crystal, case, theory, remark, energy relative to AbBcA BcAaB stacking [meV per unit cell], interlayer spacing between the facing atomic planes [Å]
bilayer of α-In2Se3-type Ga2S3 (fourfold side up) on α-In2Se3-type Ga2S3 (fourfold side down) in AbBcA CaBbC stacking, "stacking written from the bottom layer up, anion sites capitalized", rev-vdW-DF2, not checked against measurements; sensitive to the choice of valence shells, 9.72, 3.111
bilayer of α-In2Se3 (fourfold side up) on α-In2Se3 (fourfold side down) with its upper layer shifted 7/12 of the cell's long diagonal from AbBcA AbCcA stacking, "sites lettered from the bottom, anions in capitals, AbBcA BcAaB is at 1/3", r2SCAN+rVV10, not checked against measurements, 16.33, 3.176
a bilayer of α-In2Se3-type Ga2Se3 (fourfold side up) on α-In2Se3-type Ga2Se3 (fourfold side down) in AbBcA CaBbC stacking, "sites lettered from the bottom, anions in capitals", optB86b-vdW, not checked against measurements; sensitive to the choice of valence shells, 15.87, 3.168